GFN1-xTB (tight binding) run on Ge3Si8Sn in P3m1, substitutional Sb impurity at the Si site (SbSi) (site 5 of 8), 1 out of 24 finished: computed energy of the lowest unoccupied state relative to the highest occupied state = 0.000 eV